Calculated properties

Task: estimate the SevenNet-0 (machine-learned potential) result for K₂IrO₄ [C2/m, monoclinic].
Answer: compression modulus 47 GPa

Q: What does PET-OMat-S (machine-learned potential) give for FeRuZn₆ [Cmcm, orthorhombic] (remark: not the ground state)?
A: The compression modulus is 123 GPa.